compound; space group; functional; result
Zr3Mn7Fe2; R-3m; r²SCAN; "EFG Vzz (Fe) -4.74 ×10²¹ V/m²; electric field gradient asymmetry η at the iron nucleus 0.38"
tetragonal LiUO2(AsO4)·4H2O; P4/n, tetragonal; HSE; theoretical bandgap 5.02 eV
orthorhombic ScZrGe2; Amm2, orthorhombic; r²SCAN; "Ge 4p orbital occupancy per atom 3.0; occupied Ge 4p band centre relative to EF -3.27 eV"
layered double perovskite BaLaCo2O6; -; r2SCAN+U; "plasma energy ħω_p 2.46 eV; Fermi velocity vF (rms) 4.28 ×10⁵ m/s; ρλ 35.8 ×10⁻¹⁶ Ω m²; lowest Drude plasma frequency 2.29 eV; maximum plasma frequency 2.77 eV; resistivity × MFP along the best axis 27.9 ×10⁻¹⁶ Ω m²"
trigonal MgZrPd2Ga2; P-3m1, trigonal; r²SCAN; "elastic stiffness C11 211 GPa; elastic stiffness C12 115 GPa; elastic stiffness C13 59.8 GPa; elastic stiffness C33 138 GPa; elastic stiffness C44 31.8 GPa; elastic stiffness C14 -9.3 GPa"
monoclinic CuPdTe4; P2/m, monoclinic; r2SCAN+rVV10; "magnitude of e²qQ/h at the Pd site 22.9 MHz; highest nuclear quadrupole resonance frequency of palladium 6.48 MHz"
Ca2InBi2; P63/mmc; r2SCAN+rVV10; occupied Bi 6p band centre relative to EF -2.16 eV
monoclinic V2WBr12; C2/m, monoclinic; HSE; largest absolute integrated magnetization in any V atomic sphere 1.83 Bohr magnetons
cubic KCaIrH6; F-43m, cubic; r²SCAN; ΔHf -0.60 eV/atom
monoclinic Fe(NH3)2C2O4; C2/c, monoclinic; r2SCAN+U+rVV10; "bandgap pressure coefficient αP -110 meV/GPa; theoretical dE_g/d ln V 2.47 eV; theoretical hydrostatic deformation potential of the lowest direct gap (dE/d ln V) 2.56 eV; relative change in magnetic moment per unit volumetric strain, (dM/M)/(dV/V) -0.04; K 22.4 GPa"
monoclinic Co3CrO8; Cc, monoclinic; HSE; theoretical bandgap 1.66 eV
BaLa4Cr4TiO15; Cmmm; r2SCAN+U shifted to the HSE06 gap; "real part of the refractive index for E ∥ a at 589 nm 2.33; real part of the refractive index for E ∥ b at 589 nm 2.34; refractive index along the c axis at 589 nm 2.31"